Calculated properties

cubic Fe4TiSc [F-43m, cubic], (111) surface, Fe-terminated, with Ti beneath by r²SCAN -> work function 3.63 eV
rhombohedral Pt3MnCa2 [R-3m, rhombohedral], (10-11) surface, terminated by a half-occupied layer of Pt, with Ca beneath by r²SCAN -> work function 2.97 eV